HSE06 hybrid DFT run on Ba3Cu6SiGe2 [C2/m, no. 12], C2/m order with 67% unlike pairs finished: density of states N(E) averaged over approximately E_F ± 0.4 eV = 0.325 states/eV per atom
DFT (PBEsol) run on PuIn3 [Pm-3m, no. 221] finished: density of states N(E) averaged over approximately E_F ± 0.4 eV = 1.557 states/eV per atom
MVS run on Ga2AlTe4 [C2, no. 5] (remark: doubtful: the cells may differ in a second way, such as a distortion that only some of them made, so their differences needn't come from the stated change) finished: density of states N(E) averaged over approximately E_F ± 0.4 eV = 0.452 states/eV per atom
TASK run on Pd4CuAgSn2 [P4/nmm, no. 129] finished: density of states N(E) averaged over approximately E_F ± 0.4 eV = 0.358 states/eV per atom